{"formula": "non-crystalline In–Ga–Zn oxide with [In]:[Ga]:[Zn] = 2:3:1", "case": "Ga atom (neighbours O at 1.80, 1.84, 1.87 and 1.90 Å; nearest metal In at 3.04 Å; 4.0 Å from the defect) at an O vacancy with one H 2.3 Å away (charge 0; as H on metal; the missing O was bonded to 2 In and 1 Ga; the metals nearest to the vacant site are Ga at 1.6 Å, In at 1.9 Å, In at 3.3 Å, In at 3.4 Å and Ga at 3.6 Å)", "xc": "LAK on r2SCAN geometries", "remark": "a learned potential made the glass; this form is never the stable one in HSE06", "net s spin on the atom (in its PAW sphere) [electrons]": 0.002, "net p spin on the atom (in its PAW sphere) [electrons]": 0.002, "net d spin on the atom (in its PAW sphere) [electrons]": 0.001}